Crystal, Symmetry, Case, Method, Remark, Result
TiCu6GeSe8, I-4m2, -, HSE06, -, density of states within about 0.4 eV of the Fermi level 0.466 states/eV per atom
HfNbCr4, F-43m, "Co substituting for Cr, 1 in 16", r²SCAN, -, density of states within about 0.4 eV of the Fermi level 0.853 states/eV per atom
TaSi2, P3112, "Ir substituting for Si, 1 in 18", PBEsol, -, density of states within about 0.4 eV of the Fermi level 0.361 states/eV per atom
ordered YTe0.5Se0.5, R3m, "substitutional Cl impurity at the Se site, 1/7 substitution", r2SCAN+D3(BJ)+SOC, -, density of states within about 0.4 eV of the Fermi level 0.455 states/eV per atom
CuHfP2, P4/nmm, -, HSE06, -, density of states within about 0.4 eV of the Fermi level 0.226 states/eV per atom
CCoCr2, Pnma, -, r²SCAN, -, density of states within about 0.4 eV of the Fermi level 0.903 states/eV per atom
Al3AuPt2Zr3, P31m, -, optB88-vdW, -, density of states within about 0.4 eV of the Fermi level 0.549 states/eV per atom
AuGa5La, P4/mmm, "neutral La-on-Ga antisite (12-fold site), 28-site supercell", r²SCAN, -, density of states within about 0.4 eV of the Fermi level 0.372 states/eV per atom
D019 Co3Mo, -, "substitutional Sb impurity at the Co site, 1/18 substitution", PBEsol, -, density of states within about 0.4 eV of the Fermi level 1.042 states/eV per atom; net spin moment of the cell 0.001 μB; largest spin moment on one atom 0.000 μB
IrPt20Rh15, Cm, -, r²SCAN, -, density of states within about 0.4 eV of the Fermi level 1.507 states/eV per atom
Ag3Au12Mn, P4/mmm, "substitutional In impurity at the Ag site (site 1 of 2), 1/6 substitution", r²SCAN, -, density of states within about 0.4 eV of the Fermi level 0.289 states/eV per atom; spin polarisation near the Fermi level -5.62 %; net spin moment of the cell 9.264 μB; largest spin moment on one atom 4.467 μB
Sr3Nb4O12, Im-3, "Hf substituting for Nb, 1 in 8", r²SCAN, -, density of states within about 0.4 eV of the Fermi level 0.169 states/eV per atom
Co3Ga2Zn, P4/mmm, "substitutional Al impurity at the Co site (next to 8 Ga), 1/12 substitution", SOGGA, "doubtful: the average over energy may be far from the value at the Fermi level itself, and can even change the other way", density of states within about 0.4 eV of the Fermi level 0.602 states/eV per atom
LaPt4Zn6, P-6m2, "substitutional Ag impurity at the Zn site (11-fold site), 1/18 substitution", r²SCAN, -, density of states within about 0.4 eV of the Fermi level 0.350 states/eV per atom
C8Si7Ta, R3m, -, PBEsol, -, density of states within about 0.4 eV of the Fermi level 0.140 states/eV per atom
Fe3RhTi4, P4/mmm, -, PBEsol, -, density of states within about 0.4 eV of the Fermi level 0.790 states/eV per atom; spin polarisation near the Fermi level 14.67 %; largest spin moment on one atom 0.343 μB
Mo4Nb3Ti, Pmmm, "substitutional vanadium impurity at the Nb site (site 1 of 2), 1/12 substitution", HSE06, "doubtful: the cells may differ in a second way, such as a distortion that only some of them made, so their differences needn't come from the stated change", density of states within about 0.4 eV of the Fermi level 0.816 states/eV per atom
uranium diantimonide, P4/nmm, "neutral U self-interstitial, 24-site supercell", r²SCAN, -, density of states within about 0.4 eV of the Fermi level 0.956 states/eV per atom; spin polarisation near the Fermi level 22.82 %; net spin moment of the cell 1.517 μB; largest spin moment on one atom 2.174 μB
Co2Ga4Hf3, P3, "neutral Co vacancy (next to 3 Ga and 6 Hf), 27-site supercell", BEEF-vdW, -, density of states within about 0.4 eV of the Fermi level 0.508 states/eV per atom
Pt2Sn3, P63/mmc, "substitutional Ag impurity at the Pt site, x_Ag = 8.33%", PBEsol, -, density of states within about 0.4 eV of the Fermi level 0.317 states/eV per atom
AuBiCuIn, P3m1, "neutral In vacancy, 36-site supercell", r²SCAN, -, density of states within about 0.4 eV of the Fermi level 0.364 states/eV per atom
ordered Ta0.9375Nb0.0625, Cmmm, "substitutional Ti impurity at the Ta site (site 2 of 7), 1/45 substitution", HSE12s, -, density of states within about 0.4 eV of the Fermi level 1.137 states/eV per atom
AsIn3NSb, Imm2, "substitutional C impurity at the N site, 1/5 substitution", LDA, -, density of states within about 0.4 eV of the Fermi level 0.247 states/eV per atom
TaN, P-62m, -, r2SCAN+rVV10+SOC, -, density of states within about 0.4 eV of the Fermi level 0.100 states/eV per atom